LDA predicts that a free-standing 2D crystal of V2TaHfS8 (space group P2/m) (1 layer) has a work function of 5.83 eV.
PBEsol gives the (010) surface plane of Al6Fe5Mn (space group Cmmm) (12.1 Å film) a work function of 4.58 eV.
HSE06 gives the (100) surface plane of SnV2 (space group I4/mmm) (8.1 Å film) a work function of 3.81 eV.
HSE06 gives the (110) surface plane of Cu2Ag3 (space group I4/mmm) (7.9 Å film) a work function of 4.13 eV.
PBEsol predicts that the (101) surface plane of AlRu3Ta2 (space group P4/mmm) (5.9 Å film) has a work function of 4.02 eV.
r2SCAN+rVV10 predicts that the (100) surface plane of Ni3PtCr (space group C2/m) (6.3 Å film) has a work function of 4.55 eV.
optB88-vdW predicts that the (110) surface plane of Pt4Ru5 (space group I4/mmm) (11.5 Å film) has a work function of 5.16 eV.
HSE06 predicts that the (101) surface of VCo3Ga2 (space group P4/mmm) (10.4 Å film) has a work function of 3.92 eV.
HSE06 gives the (100) surface plane of Ga2Ni2Ca (space group P4/nmm) (6.2 Å film) a work function of 3.79 eV.
HISS gives the (101) surface plane of PtMo4Ta5 (space group P4/mmm) (9.5 Å film) a work function of 3.61 eV.
HLE17 predicts that the (100) surface of SrAg2Te2 (space group I4/mmm) (6.3 Å film) has a work function of 4.38 eV.
r2SCAN predicts that the (100) surface plane of InAuSr (space group Pnma) (15.3 Å film) has a work function of 3.78 eV.